compound	symmetry	method	remark	E − E(P-3m1) [meV/atom]
ordered Si₀.₅Sn₀.₅	Fm-3m, No. 225	revTPSS	doubtful: it includes the strain energy of another functional's geometry	15.72